{"formula": "a shorted capacitor of polar (Pca21) Hf0.5Zr0.5O2 (001) between Mo(110) electrodes", "case": "8 cation planes thick, ordered alloy, bcc Mo strained to fit the film, abrupt single-domain model, polarization counted from cubic fluorite, at the interface that the polarization points toward", "xc": "r2SCAN+rVV10", "remark": "not checked against measurements; the film reconstructed here", "surface density of contacts between the film's O and the electrode's Mo [per nm²]": 11.4, "minimum d(O–Mo) across the interface (film O, electrode Mo) [Å]": 2.11, "average O(film)–Mo(electrode) bond length [Å]": 2.17, "surface density of contacts between the film's Hf and the electrode's Mo [per nm²]": 13.9, "minimum d(Hf–Mo) across the interface (film Hf, electrode Mo) [Å]": 2.79, "average Hf(film)–Mo(electrode) bond length [Å]": 3.28}